First-principles data

palladium(II) oxychloride (Pd2OCl2) [I41/amd], (112) surface plane, Cl termination above a half-occupied layer of Pd and PdO, from the bulk band edges / DFT-HSE06 / ionization energy 6.49 eV
Ca3Cu2Zn2As4(0001) slab [P-3m1], Zn termination above As, from the bulk band edges / DFT-r2SCAN / ionization energy 3.76 eV
tetragonal Ruddlesden-Popper Sr3Hf2O7 [I4/mmm], (001) surface, ending in O over Sr, from the bulk band edges / DFT-r2SCAN / ionization energy 4.62 eV
LiSr3IrO6(001) slab [C2/c], O termination above LiSr, from the bulk band edges / DFT-HSE06 / ionization energy 4.76 eV
Ba3Fe2Ge4O14 [C2], (100) surface, ending in half a plane of BaFe2 over 2 O, from the bulk band edges / r²SCAN+U / ionization energy 4.50 eV
Rb2PuCl5(100) slab [Pnma], Cl termination above Cl and 2 Rb, from the bulk band edges / r²SCAN+rVV10 / ionization energy 4.58 eV
zirconium molybdate (ZrMo2O8) [C2/c], (11-1) surface plane, 2 O termination above O, from the bulk band edges / DFT-r2SCAN / ionization energy 8.59 eV
MgP2(100) slab [P43212], P termination above P and Mg, from the bulk band edges / DFT-r2SCAN / ionization energy 5.18 eV
C10H18MnN2O8 [P21/c], (010) surface, ending in 2 H (out of 3 H) over CH (out of CH2O), H, HN, CH, HO (out of CH2O), CO, H (out of 3 H) and CO2, from the bulk band edges / r²SCAN+rVV10 / ionization energy 3.74 eV
SrLuCuSe3(011) slab [Cmcm], Cu termination above Se, from the bulk band edges / DFT-HSE06 / ionization energy 5.82 eV
Mg2NiO3(010) slab [Immm], Mg2NiO3 termination above Mg2NiO3, from the bulk band edges / DFT-HSE06 / ionization energy 5.67 eV
rubidium dodecahydro-closo-dodecaborate (Rb2B12H12) [Fm-3], (331) surface plane, H (out of BH) termination above H (out of BH2), BH (out of B2H), H (out of BH), B (out of BH), B (out of B2H), B, RbH, BH (out of BH2), BH, B (out of BH) and BH2, from the bulk band edges / DFT-HSE06 / ionization energy 7.97 eV
CdSnSbP [Cc], (11-1) surface, ending in half a plane of Sb over Cd, from the bulk band edges / DFT-HSE06 / ionization energy 5.06 eV
SrMnO3 [C2221], (001) surface, ending in SrO over O and Mn, from the bulk band edges / r²SCAN+U / ionization energy 4.60 eV
CaAl2As2O7(10-14) slab [R32], O termination above Al, O and O, from the bulk band edges / DFT-HSE06 / ionization energy 6.84 eV
Ag3PO4 [P-43n], (100) surface, ending in half a plane of Ag over 2 O, from the bulk band edges / DFT-r2SCAN / ionization energy 5.91 eV
MgV2O4 [I41/a], (110) surface, ending in half a plane of Mg over V2O4, pattern: 2 of 2 that end so, from the bulk band edges / r²SCAN+U / ionization energy 4.22 eV
Cs3Nb2Br9(10-10) slab [P63/mmc], Br termination above a half-occupied layer of Cs and 4 Br, from the bulk band edges / r²SCAN+rVV10 / ionization energy 4.38 eV
Er(OH)2Cl(10-1) slab [P21/m], O termination above H, from the bulk band edges / DFT-HSE06 (remark: 4f levels left out) / ionization energy 7.32 eV
MgHg2S3(100) slab [Imm2], MgHg2S3 termination above MgHg2S3, from the bulk band edges / r²SCAN+rVV10 / ionization energy 6.01 eV
ScSbSe3(001) slab [P21/m], Se termination above Se and Sb, from the bulk band edges / r²SCAN+rVV10 / ionization energy 5.39 eV
NaNbO2F2(001) slab [P21/c], O termination above NaF, from the bulk band edges / DFT-HSE06 / ionization energy 8.97 eV
Ba3Se4I2(110) slab [C2/c], BaI termination above Se, from the bulk band edges / r²SCAN+rVV10 / ionization energy 4.34 eV
Zn5TeSe4 [I-4m2], (001) surface, ending in half a plane of Zn over Se, Zn, Se, Zn and Te, from the bulk band edges / DFT-HSE06 / ionization energy 5.65 eV
lead aluminate (PbAl2O4) [Ama2], (010) surface plane, a half-occupied layer of O termination above Pb, from the bulk band edges / DFT-r2SCAN / ionization energy 6.83 eV
La7GdO12(011) slab [I212121], LaO2 termination above O, 2 La, O, LaO2 and Gd, from the bulk band edges / DFT-r2SCAN / ionization energy 4.38 eV
wolframite-type magnesium molybdate(001) slab, O termination above O and MgMo, from the bulk band edges / DFT-HSE06 / ionization energy 8.96 eV
Zn2WO4(24-1) slab [C2/c], a half-occupied layer of O termination above Zn, ZnWO2, a half-occupied layer of O and 2 O, from the bulk band edges / r²SCAN+U / ionization energy 5.74 eV
Cd2Ge2As3P [C2], (11-1) surface, ending in As over Ge, from the bulk band edges / r²SCAN+rVV10 / ionization energy 5.10 eV
hexagonal potassium fluorogermanate(10-10) slab [P63mc], a half-occupied layer of K termination above F, from the bulk band edges / DFT-HSE06 / ionization energy 9.19 eV
PtSi3P2(014) slab [P1], PtSi3P2 termination above PtSi3P2, from the bulk band edges / DFT-HSE06 / ionization energy 5.49 eV
Ba2Al2S5(010) slab [C2/c], S termination above 2 S, from the bulk band edges / DFT-HSE06 / ionization energy 6.36 eV